Calculated properties

* orthorhombic sodium ferrate (Na<sub>2</sub>FeO<sub>4</sub>) in Cmcm, orthorhombic, AFM, alternating (001) planes: r2SCAN calculated bandgap energy 1.62 eV
* rhombohedral TlBGaAl<sub>2</sub>As<sub>5</sub> in R3m, rhombohedral: PBEsol mean atomic volume 22.2 Å³ per atom